First-principles data

Q: What does MVS give for a neutral In interstitial (In$_{i}$) in In$_{9}$Sn$_{2}$Bi (P4/mmm, #123) (cell size N$_{atoms}$ = 24)?
A: The DOS near E$_{F}$ (about ±0.4 eV) is 0.451 states/eV per atom.

Q: What does GGA-PBEsol give for MnNiS2O8 (P-3m1)?
A: The volume per atom is 11.4 A^3/atom.

Q: What does optB86b-vdW give for N-site S (S$_{N}$) (site 2 of 6) in Hf$_{4}$Ti$_{3}$CN$_{6}$ (R3m, #160) (with 16.7% sulfur)?
A: The DOS near E$_{F}$ (about ±0.4 eV) is 0.385 states/eV per atom.

Q: What does r²SCAN give for Fe$_{4}$PdNi$_{5}$ (Pmmm, #47)?
A: The B$_{0}$ is 193 GPa.

Task: estimate the WC result for a neutral K vacancy defect (Vac$_{K}$) in KTaO$_{3}$ (Cmmm, #65) (30-atom cell, μ$_{i}$ = μ$_{i}$(pure element)) (remark: doubtful: it includes the strain energy of another functional's geometry).
Answer: E$_{form}$ 4.20 eV

Q: What does GGA-PBEsol give for a neutral Ca interstitial (Ca$_{i}$) in Ca$_{2}$HfPt$_{7}$P$_{3}$ (I$\bar{4}$m2, #119) (cell size N$_{atoms}$ = 26)?
A: The DOS near E$_{F}$ (about ±0.4 eV) is 0.356 states/eV per atom.

Task: estimate the HSE result for a neutral Pd-on-Sc antisite defect (Pd$_{Sc}$) in Sc$_{2}$PdCu (Fm$\bar{3}$m, #225) (32-atom cell, μ$_{i}$ = μ$_{i}$(pure element)) (remark: doubtful: it includes the strain energy of another functional's geometry).
Answer: E$_{form}$ 0.05 eV

Q: What does GGA-PBEsol give for In4Ga4N7As (Pm)?
A: The DOS near E$_{F}$ (about ±0.4 eV) is 0.064 states/eV per atom, the isotropic shear modulus μ (Hill approximation) is 53.35 GPa, the Young's modulus (Voigt–Reuss–Hill average) is 140.9 GPa, the Poisson's ratio ν$_{H}$ in the Hill approximation is 0.321 and the H$_{V}$ (empirical estimate) is 8.056 GPa.

Task: estimate the HSE result for S-site Te (Te$_{S}$) in a sheet of HfS$_{2}$ (sublattice concentration 1/24).
Answer: ionisation energy 6.79 eV

Q: What does r2SCAN+D3(BJ)-ATM give for I-site Se (Se$_{I}$) (site 3 of 3) in LuSbI$_{6}$ (C2, #5) (sublattice concentration 1/24)?
A: The ΔE$_{sub}$ is 1.73 eV.

Q: What does HSE give for Y$_{2}$Cu$_{4}$GaAl$_{3}$ (C222, #21)?
A: The DOS near E$_{F}$ (about ±0.4 eV) is 0.405 states/eV per atom.

Task: estimate the GGA-PBEsol result for Se-site Cl (Cl$_{Se}$) (4-fold site) in CaY$_{2}$Se$_{4}$ (Imma, #74) (sublattice concentration 1/32) (remark: doubtful).
Answer: ΔE$_{sub}$ -0.76 eV